hexagonal WSe$_2$ (0001) deposited on cubic AlP (110) by r²SCAN+rVV10 with HSE06 band edges => valence band offset ΔE$_v$ (positive if lower in AlP) 1.28 eV, conduction band offset ΔE$_c$ (positive if lower in AlP) 0.426 eV